First-principles data

formula & symmetry & functional & G [GPa] & Young's modulus (Y) [GPa] & Poisson ratio & ρ_calc [g cm⁻³] & B [GPa] & AU & measured \\
\hline
trigonal PbCu2SiS4 & P3_221, trigonal & DFT-r2SCAN & 26.8 & 70.1 & 0.31 & 5.09 & 60.2 & 0.18 & PbCu2SiS4 (α, trigonal): density = 5.0664 g/cm³ (calculated from X-ray cell) \\
monoclinic magnesium nickel oxide (Mg2Ni3O8) & C2/m, monoclinic & r2SCAN+U & 63.3 & 168 & 0.33 & 4.68 & 155 & 2.7 & - \\